Simulation summary

According to HSE06@PBE, a two-dimensional crystal of InGaSe2 (space group Cm, No. 8) (N = 4 layers) has a calculated band gap E_g of 1.65 eV.